Simulation summary

Calculations on an N atom (bonded to 2 C and Hf, and to Zr of the surface; one of 2 alike) of intact adsorbed Hf(NEtMe)4 on bare monoclinic ZrO2(-111) (coverage 0.75 per nm²) with PBEsol ΔSCF on r2SCAN+rVV10 geometries (remark: not checked against measurements) yield a binding-energy offset of the N 1s photoemission line from that of N bonded to one Hf and 2 C in Hf(NMeEt)4 gas of -0.22 eV.